Task: estimate the HSE06-D3(BJ)//r2SCAN+rVV10 with a ωB97M-V cluster correction result for the etch step (*O)3Sn(OH) + HF(g) + H2O(g) → (*O)3SnF + H2O(g) + H2O(g) (HF replacing OH, with H2O as the proton's relay; Sn in place of the reacting Si atom) on α-cristobalite SiO₂(101) at a single-silanol coverage of 4.9 groups/nm² (in-plane cell area of 1.63 nm²) (remark: r2SCAN+rVV10 missed its lab check on barriers; a barrierless path may exist; a higher saddle may lie on the way; a lower adsorbed state, with the proton already passed, may exist; the saddle covers only a later part of the step).
Answer: ΔE‡ relative to the adsorbed reactants 0.23 eV and overall Ea (max. rise from any state to a later one, incl. desorption) 1.42 eV

Q: What does r²SCAN give for silver at an interstitial site in monoclinic HfO₂ (#14) (charge +3, atom: Ag with 4 O at 1.97 to 1.98 Å and 2 Hf at 2.63 Å, part of the defect)?
A: The Ag Bader charge q (ground state) is 1.01 e.